Simulation summary

Calculations on ZrO2 in the tetragonal P42/nmc phase with 6.25% germanium substitution on the cation sublattice (fully relaxed, single Zr30Ge2O64 SQS) with r2SCAN+rVV10 yield an average effective coordination number of Ge of 4.0, a mean bond length at Ge sites of 1.799 Å, an average effective coordination number of Zr of 6.6, a mean bond length at Zr sites of 2.146 Å, an average effective coordination number of O of 3.0 and a mean bond length at O sites of 2.104 Å.
Calculations on germanium-substituted ZrO2 in the antipolar Pbca structure with a dopant cation fraction of 6.25% and plane-by-plane filling of contiguous cation planes normal to the polar cell's b axis (Zr30Ge2O64 supercell, zero stress) with r2SCAN+rVV10 yield an average effective coordination number of Ge of 5.8, a mean bond length at Ge sites of 1.939 Å, an average effective coordination number of Zr of 6.8, a mean bond length at Zr sites of 2.146 Å, an average effective coordination number of O of 3.3 and a mean bond length at O sites of 2.127 Å.
With r2SCAN+rVV10, we obtain for Hf0.5Zr0.5O2 in the tetragonal P42/nmc phase with 3.12% germanium substitution on the cation sublattice (fully relaxed, single Zr16Hf15GeO64 SQS) an average effective coordination number of Ge of 4.0, a mean bond length at Ge sites of 1.793 Å, an average effective coordination number of Hf of 6.5, a mean bond length at Hf sites of 2.135 Å, an average effective coordination number of Zr of 6.7 and a mean bond length at Zr sites of 2.152 Å.
With r2SCAN+rVV10, we obtain for the P21/c monoclinic phase of Hf0.5Zr0.5O2 with Ge dopants occupying 6.25% of cation sites (ε_xx = ε_yy = +3% referred to the polar phase's (111) plane, this phase's own lowest-energy orientation, one SQS realization, Hf15Zr15Ge2O64) an average effective coordination number of Ge of 5.7, a mean bond length at Ge sites of 1.938 Å, an average effective coordination number of Hf of 6.6, a mean bond length at Hf sites of 2.128 Å, an average effective coordination number of Zr of 6.5 and a mean bond length at Zr sites of 2.135 Å.
With r2SCAN+rVV10, we obtain for germanium-alloyed rutile TiO2 containing 1 Ge in place of Ti per 8 formula units (C2/m phase, (110) film, biaxial strain of +2%) (remark: not checked against measurements; for one orientation of the dopants) an effective CN of Ge atoms of 5.9, a maximum Ge displacement from the ideal position of 0.00 Å and a maximum O displacement from the ideal position of 0.06 Å.
Calculations on Ge-doped monoclinic ZrO2 (P21/c) with 3.12% of cation sites doped and uncompensated O vacancies on 1.56% of O sites (fully relaxed, single Zr31GeO63 SQS) with r2SCAN+rVV10 yield an average effective coordination number of Ge of 3.0, a mean bond length at Ge sites of 1.962 Å, an average effective coordination number of Zr of 6.6, a mean bond length at Zr sites of 2.139 Å, an average effective coordination number of O of 3.4 and a mean bond length at O sites of 2.136 Å.
With r2SCAN+rVV10, we obtain for the 4-formula-unit SrTiO3 perovskite supercell with 1 Ge substituted for Ti (SG P4/m, σ_ij = 0) (remark: not checked against measurements) an effective CN of Ge atoms of 6, a maximum Ge displacement from the ideal position of 0.00 Å, an average distance from Ti to its bonded neighbors of 1.947 Å, a min. Ti bond length of 1.931 Å, an effective CN of Ti atoms of 6 and a maximum Ti displacement from the ideal position of 0.00 Å.
With r2SCAN+rVV10, we obtain for Ge-substituted Hf0.5Zr0.5O2 in the antipolar orthorhombic Pbca structure (6.25% of cation sites) with uncompensated vacancies on 3.12% of the O sublattice (fully relaxed, single Hf15Zr15Ge2O62 SQS) an average effective coordination number of Ge of 3.2, a mean bond length at Ge sites of 2.005 Å, an average effective coordination number of Hf of 6.7, a mean bond length at Hf sites of 2.125 Å, an average effective coordination number of Zr of 6.7 and a mean bond length at Zr sites of 2.145 Å.
With r2SCAN+rVV10, we obtain for polar orthorhombic (Pca21) ZrO2 with Ge on 12.5% of the cation sites, with the dopants clustered on neighbouring sites (stress-free, Zr28Ge4O64 cell) an average effective coordination number of Ge of 5.8, a mean bond length at Ge sites of 1.923 Å, an average effective coordination number of Zr of 6.4, a mean bond length at Zr sites of 2.130 Å, an average effective coordination number of O of 3.1 and a mean bond length at O sites of 2.095 Å.
Calculations on polar orthorhombic (Pca21) ZrO2 with Ge on 3.12% of the cation sites and Ti on 3.12% of the cation sites (fully relaxed, single Zr30GeTiO64 SQS) with r2SCAN+rVV10 yield an average effective coordination number of Ge of 5.2, a mean bond length at Ge sites of 1.906 Å, an average effective coordination number of Zr of 6.6, a mean bond length at Zr sites of 2.139 Å, an average effective coordination number of Ti of 5.6 and a mean bond length at Ti sites of 1.990 Å.